Formula; Case; Functional; Remark; Lower limit of log10 of the uptake rate on oxidised Co over that on SiOCH (150 °C); Upper limit of log10 of the uptake rate on oxidised Co over that on SiOCH (150 °C)
wurtzite CoO(0001) with 5.7 bridging OH per nm² (a model of cobalt's native oxide) versus methylated amorphous SiO2 (a model of SiOCH), with 2.8 Si-CH3 and 1.4 OH per nm²; initial uptake of bis(ethylcyclopentadienyl)ruthenium with no inhibitor, precursor pressure at the surface 10 Pa; transition-state theory on optB88-vdW//r2SCAN+rVV10 (no better than guessing on published processes); "r2SCAN+rVV10 missed its lab check on sticking probabilities; first steps on ideal surfaces, not a film's selectivity; one patch of a glass that a learned potential made; the limits are for a further step that takes 1 s or no time; the slab may have a lower form; this approach missed its lab check on selectivity; this method nearly closes the oxide's gap; uptake on SiOCH may be too high; uptake on oxidised Co may be too high"; 9.9; 13.6